## the reaction SiH3F* → SiH2F* + H* on Mo(111)
RPBE//rev-vdW-DF2 results
remark: it probably has a faster way to split
intrinsic activation energy of the surface step, from the adsorbed reactant: 0.04 eV
transition-state energy referenced to the vapour-phase reactant: -0.88 eV

## zinc-blende AlP in F-43m, O on P's site, charge -1, O relaxed off the site, no free-carrier scattering, 1e20 defects/cm³, 300 K, relaxation-time approximation
HSE06 (partly with r2SCAN force constants) + T-matrix and Boltzmann transport results
remark: the same calculation in r2SCAN missed its lab check on dopants that give free carriers; the defect's scattering is probably a little low
frequency at which the cumulative κ<sub>L</sub> reaches 50% of its total: 2.1 THz
phonon mean-free-path threshold below which 50% of heat conduction occurs: 350 nm